Computed values

formula, symmetry, theory, result
CaTl2Pb, #123, DFT-r2SCAN, solar absorptance of a flat surface 18 %; −ε1/ε2 at 633 nm 1.42; 633 nm reflectivity 79 %; visible light transmittance of a film 10 nm thick 27 %; reflectance difference between polarizations at 633 nm 6 points
MgPtSn, R-3m, DFT-r2SCAN, solar absorptance of a flat surface 33 %; −ε1/ε2 at 633 nm 0.67; 633 nm reflectivity 63 %; visible light transmittance of a film 10 nm thick 33 %; reflectance difference between polarizations at 633 nm 4 points; average interband ε2 from 800 to 2500 nm 36.3
ScNiSi, Pnma, DFT-r2SCAN, solar absorptance of a flat surface 49 %; −ε1/ε2 at 633 nm 0.00; 633 nm reflectivity 51 %; visible light transmittance of a film 10 nm thick 29 %; reflectance difference between polarizations at 633 nm 7 points; a* − b* -2
LuMgPd2, #123, DFT-r2SCAN, solar absorptance of a flat surface 31 %; −ε1/ε2 at 633 nm 0.82; 633 nm reflectivity 62 %; visible light transmittance of a film 10 nm thick 43 %; reflectance difference between polarizations at 633 nm 26 points; average interband ε2 from 800 to 2500 nm 23.9